DFT results

Compound  Space group  Case  Theory  Remark  Result
GaN  -  As_N-Mn_Ga associate, in its lowest form at each charge  HSE  not checked against measurements  relaxation volume (charge +1, Fermi level at the valence band top) 15.4 Å³; relaxation volume (charge +1, Fermi level at the conduction band bottom) 21.5 Å³; slope of the formation energy with tensile biaxial strain in the (001) plane (charge +1, Fermi level at the valence band top) -387 meV/%; slope of the formation energy with tensile strain under uniaxial stress along [100] (charge +1, Fermi level at the valence band top, minimum over orientations) -179 meV/%; slope of the formation energy with tensile strain under uniaxial stress along [100] (charge +1, Fermi level at the valence band top, maximum over orientations) -108 meV/%
ZnTe  -  Al_Zn, in its lowest form at each charge  DD-r2SCAN  not checked against measurements  relaxation volume (charge +1, Fermi level at the valence band top) 6.7 Å³; relaxation volume (charge +1, Fermi level at the conduction band bottom) 23.6 Å³; slope of the formation energy with tensile biaxial strain in the (001) plane (charge +1, Fermi level at the valence band top) -19 meV/%; slope of the formation energy with tensile strain under uniaxial stress along [110] (charge +1, Fermi level at the valence band top) -10 meV/%
4H-SiC  -  Be_Si-F_i associate, in its lowest form at each charge  r²SCAN  not checked against measurements  relaxation volume (charge -1, Fermi level at the valence band top) 8.2 Å³; relaxation volume (charge -1, Fermi level at the conduction band bottom) 7.8 Å³; slope of the formation energy with tensile biaxial strain in the (001) plane (charge -1, Fermi level at the valence band top) 9 meV/%; slope of the formation energy with tensile strain under uniaxial stress along [100] (charge -1, Fermi level at the valence band top, minimum over orientations) -5 meV/%; slope of the formation energy with tensile strain under uniaxial stress along [100] (charge -1, Fermi level at the valence band top, maximum over orientations) 19 meV/%
fluorite CaF2  -  O_F-Y_Ca associate, in its lowest form at each charge  r²SCAN  not checked against measurements  relaxation volume (charge +1, Fermi level at the valence band top) 2.4 Å³; relaxation volume (charge +1, Fermi level at the conduction band bottom) 13.2 Å³
ZrSiO4  I41/amd  N on O's site next to Y on Zr's site, in its lowest form at each charge  DD-r2SCAN  the pair may not be bound; not checked against measurements  relaxation volume (charge -2, Fermi level at the valence band top) 12.3 Å³; relaxation volume (charge -2, Fermi level at the conduction band bottom) 3.7 Å³; slope of the formation energy with tensile biaxial strain in the (001) plane (charge -2, Fermi level at the valence band top) -199 meV/%; slope of the formation energy with tensile strain under uniaxial stress along [100] (charge -2, Fermi level at the valence band top, minimum over orientations) -98 meV/%; slope of the formation energy with tensile strain under uniaxial stress along [100] (charge -2, Fermi level at the valence band top, maximum over orientations) -92 meV/%
rhombohedral perovskite AlLaO3  -  Ge_i, in the lowest form on its migration path  r²SCAN  rough, as the host's stress is far from linear; depends on the cell's size; a rival form or path lies close; not checked against measurements  relaxation volume (charge 0) 26.7 Å³
ScAl  Pm-3m  Cl at a vacancy of Al near Al on Sc's site  r²SCAN  may depend on the cell's size  relaxation volume (216-site supercell) 7.2 Å³; distance from the defect atom to the nearest Al atom 2.44 Å; Bader charge of the Cl defect atom -1.15 e
wurtzite BeO  No. 186  Li_Be-Vac_O associate, in its lowest form at each charge  DD-r2SCAN  not checked against measurements  relaxation volume (charge 0) 4.1 Å³; slope of the formation energy with tensile biaxial strain in the (001) plane (charge 0) -107 meV/%; slope of the formation energy with tensile strain under uniaxial stress along [100] (charge 0, minimum over orientations) -49 meV/%; slope of the formation energy with tensile strain under uniaxial stress along [100] (charge 0, maximum over orientations) -36 meV/%
bcc Fe  -  Zn_Fe  RPBE  this method missed its lab check  relaxation volume 4.3 Å³; slope of the formation energy with tensile biaxial strain in the (110) plane -53 meV/%; slope of the formation energy with tensile strain under uniaxial stress along [100] -14 meV/%
ScSi  No. 63  N_i-Vac_Sc associate  r²SCAN  probably only metastable against splitting into two defects; another form has nearly the same energy  relaxation volume (192-site supercell) 0.1 Å³; distance from the defect atom to the nearest Si atom 1.92 Å; distance from the N defect atom to the center of the vacant site 2.08 Å; Bader charge of the N defect atom -2.05 e
rutile GeO2  P42/mnm  interstitial vanadium (V, which isn't a vacancy), in the lowest form on its migration path  r²SCAN  not checked against measurements  relaxation volume (charge +3, Fermi level at the valence band top) 20.5 Å³; relaxation volume (charge +3, Fermi level at the conduction band bottom) 45.2 Å³
cubic BAs  -  Mn_i, in the lowest form on its migration path  GGA-PBEsol  not checked against measurements  relaxation volume (charge +1, Fermi level at the valence band top) 11.2 Å³; relaxation volume (charge +1, Fermi level at the conduction band bottom) 10.1 Å³
BN  F-43m  Be on B's site next to C on N's site, in its lowest form at each charge  r²SCAN  not checked against measurements  relaxation volume (charge -1, Fermi level at the valence band top) 4.8 Å³; relaxation volume (charge -1, Fermi level at the conduction band bottom) 4.3 Å³; slope of the formation energy with tensile biaxial strain in the (001) plane (charge -1, Fermi level at the valence band top) -185 meV/%; slope of the formation energy with tensile strain under uniaxial stress along [110] (charge -1, Fermi level at the valence band top, minimum over orientations) -114 meV/%; slope of the formation energy with tensile strain under uniaxial stress along [110] (charge -1, Fermi level at the valence band top, maximum over orientations) -72 meV/%
ferroelectric orthorhombic HfO2  -  Ta_Hf-Y_Hf associate, in its lowest form at each charge  DD-r2SCAN  not checked against measurements  relaxation volume (charge +1, Fermi level at the valence band top) 4.2 Å³; relaxation volume (charge +1, Fermi level at the conduction band bottom) 6.0 Å³
Al3Ni2  No. 164  F_i migration, at the highest saddle for diffusion in three dimensions, F next to 2 Al, host Ni/Al displaced off the lattice sites  r²SCAN  rough, from a coarse k-mesh  relaxation volume 15.0 Å³
ZrHfO4  No. 7  N_O-Ti_Hf associate, an ordered alloy, in its lowest form at each charge  DD-r2SCAN  not checked against measurements  relaxation volume (charge -1, Fermi level at the valence band top) -1.2 Å³; relaxation volume (charge -1, Fermi level at the conduction band bottom) -3.4 Å³; slope of the formation energy with tensile biaxial strain in the (001) plane (charge -1, Fermi level at the valence band top) 42 meV/%; slope of the formation energy with tensile strain under uniaxial stress along [100] (charge -1, Fermi level at the valence band top) 24 meV/%
C  No. 227  S_C-S_C associate, in its lowest form at each charge  r²SCAN  -  relaxation volume (charge +2, Fermi level at the valence band top) 17.9 Å³; relaxation volume (charge +2, Fermi level at the conduction band bottom) 19.5 Å³; slope of the formation energy with tensile biaxial strain in the (001) plane (charge +2, Fermi level at the valence band top) -898 meV/%; slope of the formation energy with tensile strain under uniaxial stress along [110] (charge +2, Fermi level at the valence band top, minimum over orientations) -477 meV/%; slope of the formation energy with tensile strain under uniaxial stress along [110] (charge +2, Fermi level at the valence band top, maximum over orientations) -409 meV/%
zinc blende SiGe  No. 216  Re_Si, an ordered alloy, in its lowest form at each charge  DD-r2SCAN  not checked against measurements  relaxation volume (charge -1, Fermi level at the valence band top) 2.9 Å³; relaxation volume (charge -1, Fermi level at the conduction band bottom) 5.6 Å³; slope of the formation energy with tensile biaxial strain in the (001) plane (charge -1, Fermi level at the valence band top) -20 meV/%; slope of the formation energy with tensile strain under uniaxial stress along [110] (charge -1, Fermi level at the valence band top) -10 meV/%
tetragonal rutile SnO2  -  F_O-Zn_Sn associate, in its lowest form at each charge  DD-r2SCAN  not checked against measurements  relaxation volume (charge 0) 2.1 Å³
monoclinic Ga2O3  -  Ti_Ga-Zn_Ga associate, in its lowest form at each charge  DD-r2SCAN  not checked against measurements  relaxation volume (charge +1, Fermi level at the valence band top) 5.4 Å³; relaxation volume (charge +1, Fermi level at the conduction band bottom) 12.6 Å³
wurtzite AlN  P63mc  C on N's site next to Y on Al's site, in its lowest form at each charge  r²SCAN  not checked against measurements  relaxation volume (charge 0) 15.6 Å³; slope of the formation energy with tensile biaxial strain in the (001) plane (charge 0) -418 meV/%; slope of the formation energy with tensile strain under uniaxial stress along [100] (charge 0) -149 meV/%
Si  -  Sb_Si-Vac_Si associate, in its lowest form at each charge  HSE  the spin is unsure  relaxation volume (charge -1, Fermi level at the valence band top) -12.0 Å³; relaxation volume (charge -1, Fermi level at the conduction band bottom) -9.2 Å³; slope of the formation energy with tensile biaxial strain in the (001) plane (charge -1, Fermi level at the valence band top) 92 meV/%; slope of the formation energy with tensile strain under uniaxial stress along [110] (charge -1, Fermi level at the valence band top, minimum over orientations) -38 meV/%; slope of the formation energy with tensile strain under uniaxial stress along [110] (charge -1, Fermi level at the valence band top, maximum over orientations) 124 meV/%
MoSi2  No. 139  F_i, another low site, F next to 1 Si and 2 Mo, 1.07 Å from the nearest ideal Si site  r²SCAN  rough, from a coarse k-mesh  relaxation volume 13.6 Å³
ZnO  -  Au_i, in the lowest form on its migration path  r²SCAN  a rival form or path lies close; not checked against measurements  relaxation volume (charge +1, Fermi level at the valence band top) 22.2 Å³; relaxation volume (charge +1, Fermi level at the conduction band bottom) 23.9 Å³
Ni3Si  No. 221  Ar_i migration, at rest Ar takes a site of Si and pushes that atom out, at the highest saddle for diffusion in three dimensions, Ar next to 9 Ni and 4 Si, host Ni displaced off the lattice sites  r²SCAN  rough, from a coarse k-mesh  relaxation volume 32.1 Å³
YAl2  No. 227  O_i-Vac_Al associate  r²SCAN  -  relaxation volume (192-site supercell) 2.9 Å³; distance from the defect atom to the nearest Al atom 1.80 Å; distance from the O defect atom to the center of the vacant site 1.75 Å; Bader charge of the O defect atom -1.58 e
α-quartz SiO2  -  C_Si-Na_i associate, in its lowest form at each charge  HSE  the pair may not be bound; energies and stresses disagree on it; not checked against measurements  relaxation volume (charge +2, Fermi level at the valence band top) -4.2 Å³; relaxation volume (charge +2, Fermi level at the conduction band bottom) 29.4 Å³
Al3Pd2  No. 164  rearranged defect that replaces one Al with C  r²SCAN  -  relaxation volume (180-site supercell) -4.0 Å³; distance from the defect atom to the nearest Al atom 1.96 Å; Bader charge of the C defect atom -2.54 e
zinc-blende GaP  F-43m  Ir on Ga's site, in its lowest form at each charge  DD-r2SCAN  the spin is unsure; not checked against measurements  relaxation volume (charge 0) -4.9 Å³; slope of the formation energy with tensile biaxial strain in the (001) plane (charge 0, minimum over orientations) -50 meV/%; slope of the formation energy with tensile biaxial strain in the (001) plane (charge 0, maximum over orientations) 72 meV/%; slope of the formation energy with tensile strain under uniaxial stress along [110] (charge 0, minimum over orientations) -94 meV/%; slope of the formation energy with tensile strain under uniaxial stress along [110] (charge 0, maximum over orientations) 45 meV/%
beta-Si3N4  -  B_Si-Ti_Si associate, in its lowest form at each charge  HSE  the pair may not be bound; not checked against measurements  relaxation volume (charge -2, Fermi level at the valence band top) 2.7 Å³; relaxation volume (charge -2, Fermi level at the conduction band bottom) -1.8 Å³
monoclinic ZrO2  P21/c  Mg on Zr's site next to Nb on Zr's site, in its lowest form at each charge  DD-r2SCAN  not checked against measurements  relaxation volume (charge -2, Fermi level at the valence band top) 0.5 Å³; relaxation volume (charge -2, Fermi level at the conduction band bottom) -0.1 Å³
GaAs  -  Be_Ga-H_i associate, in its lowest form at each charge  r²SCAN  -  relaxation volume (charge 0) -1.0 Å³; slope of the formation energy with tensile biaxial strain in the (001) plane (charge 0) 5 meV/%; slope of the formation energy with tensile strain under uniaxial stress along [110] (charge 0, minimum over orientations) -10 meV/%; slope of the formation energy with tensile strain under uniaxial stress along [110] (charge 0, maximum over orientations) 15 meV/%